crystal & symmetry & functional & remark & energy of mixing from AuAsS and AuAsSe in the Pca21 structure [meV/atom] \\
\hline
Au4As4Se3S & P1 & r²SCAN+D3(BJ) & doubtful: the cell and its end members may not have kept one structure & -1.057 \\